[r²SCAN+rVV10] amorphous Si36O75H6 cell representing SiO2 with one OH per six silicon atoms, reaction Si-O + CH3OH → Si-OCH3 + H-O of one molecule with one Si-O bond, TS structure for a 1.61 Å scissile bond chosen as representative, where the attacked silicon has 4 O ligands and the leaving oxygen binds 2 Si at 156° to the bond (remark: the glass is a bond-switching model): QTAIM charge of the attacked Si center = 3.26 e, Bader effective charge of the departing O atom = -1.53 e, Bader charge on the O atom of the molecule = -1.33 e, q_Bader(transferred H) = 0.64 e
[r²SCAN+rVV10] organosilica glass (SiCOH) with Si:CH3 = 3:1 (model composition Si30C10O55H30), reaction Si-CH3 + CH3OH → Si-OCH3 + CH4 of one molecule with one Si-CH3 bond, at one 1.83 Å bond picked as typical, with the attacked Si bonded to O at 1.61, O at 1.62, O at 1.64 and C at 1.83 Å, and the leaving C to 3 H and 1 Si at angles of 110°, 111° and 112° to the bond, with the molecule beside it, before it reacts (remark: the glass is a bond-switching model): QTAIM charge of the attacked Si center = 3.16 e, Bader effective charge of the departing C atom = -0.70 e, Bader charge on the O atom of the molecule = -1.21 e, q_Bader(transferred H) = 0.64 e
[r²SCAN+rVV10] Zn2SiO4 glass, reaction Si-O + NH3 → Si-NH2 + H-O of one molecule with one Si-O bond, single bond site chosen for a low-lying transition state (Si–O, 1.6 Å), Si attacked with 4 O bonded, O leaving with 1 Si and 1 Zn bonded at 109° to the bond, at the transition state (remark: a learned potential made the glass; other bonds change too; leaves out any barrier to the bond's final parting): QTAIM charge of the attacked Si center = 3.20 e, Bader effective charge of the departing O atom = -1.47 e, Bader charge on the N atom of the molecule = -1.36 e, q_Bader(transferred H) = 0.67 e
[r²SCAN+rVV10] HfSiO4 glass, reaction Si-O + HCl → Si-Cl + H-O of one molecule with one Si-O bond, bare glass, at a typical 1.65 Å Si–O bond, attacked Si bonded to 4 O, leaving O to 1 Si and 2 Hf at 125° and 137° to the bond (remark: a learned potential made the glass): QTAIM charge of the attacked Si center = 3.24 e, Bader effective charge of the departing O atom = -1.48 e
[r²SCAN+rVV10] hydrogenated amorphous Si network (H12Si108) in which 10% of the atoms are H, reaction Si-H + HCl → Si-Cl + H2 of one molecule with one Si-H bond, at one 1.5 Å bond picked as typical, with the attacked Si bonded to H at 1.50, Si at 2.38, Si at 2.39 and Si at 2.41 Å, and the leaving H to 1 Si, in the product (remark: a learned potential made the glass): QTAIM charge of the attacked Si center = 0.41 e, Bader charge on the Cl atom of the molecule = -0.78 e
[r²SCAN+rVV10] amorphous SiOC (9 at.% C, no H, modeled as Si42C10O64), reaction Si-O + HBr → Si-Br + H-O of one molecule with one Si-O bond, product structure for one 1.66 Å bond taken as typical, between an attacked Si with 3 O and 1 C nearest neighbours and a leaving O with 2 Si at 129° to the bond (remark: the glass is a bond-switching model; the attacked bond doesn't fully break): QTAIM charge of the attacked Si center = 3.03 e, Bader effective charge of the departing O atom = -1.57 e, Bader charge on the Br atom of the molecule = -0.67 e, q_Bader(transferred H) = 0.67 e
[r²SCAN+rVV10] low-k organosilicate glass (SiCOH) with a 1:1 CH3:Si ratio (Si22C22O33H66 supercell), reaction Si-CH3 + H2S → Si-SH + CH4 of one molecule with one Si-CH3 bond, at one 1.84 Å bond picked as typical, with the attacked Si bonded to O at 1.63, O at 1.63, O at 1.63 and C at 1.84 Å, and the leaving C to 3 H and 1 Si at angles of 111°, 111° and 111° to the bond, at the transition state (remark: the glass is a bond-switching model): QTAIM charge of the attacked Si center = 3.14 e, Bader effective charge of the departing C atom = -0.50 e, Bader charge on the S atom of the molecule = -0.48 e, q_Bader(transferred H) = 0.10 e
[r²SCAN+rVV10] Si4O5N2 glass, reaction Si-N + HCl → Si-Cl + H-N of one molecule with one Si-N bond, in the product, attacked Si[2O, 2N] on a representative 1.73 Å bond, leaving N[3Si] at 107° and 129° to the bond (remark: a learned potential made the glass; the attacked bond doesn't fully break): QTAIM charge of the attacked Si center = 3.14 e, Bader effective charge of the departing N atom = -2.06 e, Bader charge on the Cl atom of the molecule = -0.75 e, q_Bader(transferred H) = 0.49 e